First-principles data

1. hydrogen-passivated silicon (001) 2×1 surface having SB steps with rebonded edge atoms, reaction AsH3(g) + H* → AsH2* + H2(g) (exchange with a surface group; the two bonds swap partners) at a surface Si atom that is rebonded to a step, periodic surface cell, 4.73 nm²: r2SCAN+rVV10 d(As–Si) at the TS (bond formed) 2.82 Å, TS distance between the two H atoms that become bonded 0.95 Å, d(As–H) at the TS (bond cleaved) 1.82 Å, d(Si–H) at the TS (bond cleaved) 1.81 Å, lower bound on ν_imag at the transition state 927 cm-1